| compound | space group | system | theory | remark | result |
|---|---|---|---|---|---|
| AlZr3C2 MAX phase | - | - | DFT (PBE) | - | density of states within about 0.4 eV of the Fermi energy 0.306 states/eV per atom |
| Sn2SiGe3 | Cm | +1.5% uniaxial strain parallel to [010] | DFT-LDA | - | density of states within about 0.4 eV of the Fermi energy 0.105 states/eV per atom |
| TaW3Si8 | C2/m | +3% uniaxial strain along [100], other dimensions held | DFT (PBE) | - | density of states within about 0.4 eV of the Fermi energy 0.232 states/eV per atom; strain energy per atom 17.47 meV per atom; uniaxial stress σ (positive in tension) 12.94 GPa |
| Ni2FeTi2Zr | P21/m | under biaxial strain of +2% in the (001) plane, other dimensions fixed | DFT (PBEsol) | - | density of states within about 0.4 eV of the Fermi energy 0.801 states/eV per atom; strain energy per atom 11.53 meV per atom; mean in-plane stress (negative in compression) 6.662 GPa |
| Zn5CoO6 | P3m1 | under biaxial strain of +2% in the (0001) plane, other dimensions fixed | DFT (PBE) | doubtful | density of states within about 0.4 eV of the Fermi energy 0.103 states/eV per atom; degree of spin polarisation around EF -81.06 % |
| WS3 (tungsten trisulfide) | P6/mmm | under 4 GPa | DFT (PBE) | - | density of states within about 0.4 eV of the Fermi energy 0.521 states/eV per atom |
| Ni7Pt2Fe3 | Pmmm | - | DFT (PBEsol) | - | density of states within about 0.4 eV of the Fermi energy 0.885 states/eV per atom; degree of spin polarisation around EF -55.31 %; maximum site-projected spin moment 3.069 μB |
| ReTi3Te8 | P-6m2 | under 0.5 GPa | WC | - | density of states within about 0.4 eV of the Fermi energy 0.625 states/eV per atom |
| Nb3WO8 | Cmmm | at 6 GPa | DFT (PBEsol) | - | density of states within about 0.4 eV of the Fermi energy 0.449 states/eV per atom |
| Ta3HfO8 | Pmmm | at the lattice parameters of HfV3O8 | r2SCAN meta-GGA | - | density of states within about 0.4 eV of the Fermi energy 0.380 states/eV per atom |
| Al4Ru3Ti7 | P4mm | - | DFT (PBE) | - | density of states within about 0.4 eV of the Fermi energy 0.824 states/eV per atom |
| ordered Hf0.5Ti0.5VO4 | Cmm2 | - | AM05 | - | density of states within about 0.4 eV of the Fermi energy 0.372 states/eV per atom; degree of spin polarisation around EF 87.36 %; maximum site-projected spin moment 1.018 μB |
| Cr (chromium) | I-43m | - | DFT (PBE) | - | density of states within about 0.4 eV of the Fermi energy 1.312 states/eV per atom; degree of spin polarisation around EF 0.49 % |
| Ni3PtTi4Si4 | Pm | +2.4% (001) biaxial strain | r²SCAN+rVV10 | doubtful: the average over energy may be far from the value at the Fermi level itself, and can even change the other way | density of states within about 0.4 eV of the Fermi energy 0.496 states/eV per atom |
| NbMo3S8 | Pmm2 | +4.5% uniaxial strain along [001], other dimensions held | r²SCAN+D3(BJ) | - | density of states within about 0.4 eV of the Fermi energy 0.215 states/eV per atom; strain energy per atom 22.95 meV per atom; uniaxial stress σ (positive in tension) 8.874 GPa |
| NiFeMn | Fmm2 | - | DFT (PBE) | - | density of states within about 0.4 eV of the Fermi energy 1.338 states/eV per atom; maximum site-projected spin moment 2.142 μB |
| Au4Hf3 | R-3 | - | DFT (PBEsol) | - | density of states within about 0.4 eV of the Fermi energy 0.803 states/eV per atom |
| CoPdCaSb2 | P-4m2 | - | optB88-vdW | - | density of states within about 0.4 eV of the Fermi energy 0.762 states/eV per atom; maximum site-projected spin moment 0.948 μB |
| Sn7Ir5 | I4mm | +3% uniaxial strain parallel to [001] | DFT (PBE) | doubtful | density of states within about 0.4 eV of the Fermi energy 0.372 states/eV per atom |
| Al5Cu | P-3m1 | -3% uniaxial strain parallel to [0001] | DFT (PBEsol) | - | density of states within about 0.4 eV of the Fermi energy 0.353 states/eV per atom; strain energy per atom 3.710 meV per atom; uniaxial stress σ (positive in tension) -1.592 GPa |
| In4SbAlN6 | P3m1 | - | r2SCAN meta-GGA | - | density of states within about 0.4 eV of the Fermi energy 0.132 states/eV per atom |
| Co2FeWP2 | Pmc21 | -4.5% (001) biaxial strain | vdW-DF | - | density of states within about 0.4 eV of the Fermi energy 0.683 states/eV per atom; degree of spin polarisation around EF -10.53 %; maximum site-projected spin moment 1.992 μB |
| MoReO5 | Cc | +2% (100) biaxial strain | DFT (PBE) | - | density of states within about 0.4 eV of the Fermi energy 0.383 states/eV per atom; strain energy per atom 7.078 meV per atom; mean in-plane stress (negative in compression) 4.905 GPa |
| ordered Zr0.25Ti0.75Se2 | P-4m2 | - | DFT (PBEsol) | - | density of states within about 0.4 eV of the Fermi energy 0.427 states/eV per atom |
| ordered Hf2.5Ti0.5CN2 | P-3m1 | - | LDA (VWN) | - | density of states within about 0.4 eV of the Fermi energy 0.272 states/eV per atom |
| WMo3Te8 | Pm | +1% uniaxial strain along [010] | r²SCAN+rVV10 | - | density of states within about 0.4 eV of the Fermi energy 0.303 states/eV per atom |
| VTaC2 | P-6 | +2.4% biaxial strain in the (11-20) plane, other dimensions held | DFT (PBEsol) | doubtful: the average over energy may be far from the value at the Fermi level itself, and can even change the other way | density of states within about 0.4 eV of the Fermi energy 0.564 states/eV per atom |
| Sr2NbRuO6 | I4/m | - | DFT (PBE) | doubtful | density of states within about 0.4 eV of the Fermi energy 0.299 states/eV per atom; degree of spin polarisation around EF -55.38 % |
| ordered FeTa2S2.5Se2.5 | Cm | FM | PBE+D3(BJ) | - | density of states within about 0.4 eV of the Fermi energy 0.376 states/eV per atom; degree of spin polarisation around EF -2.91 %; maximum site-projected spin moment 0.967 μB |
| SnHfSe4 | I41/a | - | DFT (PBE) | doubtful | density of states within about 0.4 eV of the Fermi energy 0.267 states/eV per atom |
| Sb3Ga3N4As2 | P3m1 | - | r2SCAN meta-GGA | - | density of states within about 0.4 eV of the Fermi energy 0.269 states/eV per atom |
| NbHf3O8 | Pm-3m | +3% (001) biaxial strain | DFT (PBEsol) | doubtful: the average over energy may be far from the value at the Fermi level itself, and can even change the other way | density of states within about 0.4 eV of the Fermi energy 0.327 states/eV per atom |